Calculated properties

When a surface Ru atom (bonded to H and 9 Ru, and to Si of the adsorbate; 0.1 Å above the adsorbate-free surface's top heavy atom; one of 3 alike) beside the adsorbed product of the step SiH2* → SiH* + H* (earlier: SiH4 dissociates at its bond to H, then the fragment gives H to the face) on clean Ru(0001) (coverage 0.99 per nm²) is calculated with RPBE ΔSCF on r2SCAN+rVV10 geometries (remark: its lab check passed, but had no case like this; one H had left the Si atom beforehand, which the equation doesn't show; the product may have lower forms), the Ru 3d5/2 XPS peak position on a Fermi-referenced binding-energy scale calibrated with one measured line is 279.68 eV and the ΔBE(Ru 3d5/2) vs. the substrate peak is -0.32 eV.
We ran RPBE ΔSCF on r2SCAN+rVV10 geometries on a surface Ru atom (bonded to 6 Al and 4 Ru, and to Cl of the adsorbate; 0.1 Å above the adsorbate-free surface's top heavy atom) beside intact adsorbed HCl on clean RuAl(110) (coverage 1.00 per nm²) (remark: its lab check passed, but had no case like this; its calibration, in a metal, may not carry over; at best metastable, as a reacted form is lower) and found that its Ru 3d5/2 XPS peak position on a Fermi-referenced binding-energy scale calibrated with one measured line is 278.75 eV.